Calculated properties

Within DFT-r2SCAN, TiS (P63/mmc) (at 300 K) is found to have an upper cut-off frequency enclosing 50% of the integrated spectral thermal conductivity κ(ω) of 113 cm-1 and an upper cut-off frequency enclosing 90% of the integrated spectral thermal conductivity κ(ω) of 214 cm-1.